| formula | system | theory | remark | TS energy vs. gas-phase reactant [eV] |
|---|---|---|---|---|
| Mo(N(CH3)2)4* dissociation to Mo(CH3NCH2)(N(CH3)2)3* + H* on the Mo(110) slab with a pre-existing Si adlayer of 14.3 atoms per nm² | 1.75 nm² cell | RPBE//rev-vdW-DF2 | - | 0.69 |
| the reaction Ru(EtCp)2* → Ru(cyclo[C(CHCH3)CHCHCHCH])(EtCp)* + H* on Ru(0001) precovered with 7.5 O per nm² | 1.59 nm² cell | optB88-vdW//rev-vdW-DF2 | the same calculation in rev-vdW-DF2 missed its lab check on clean surfaces' barriers; the barrier may be too high, as the path starts above the reactants' lowest state; any barrier to entering the layer is left out | -0.52 |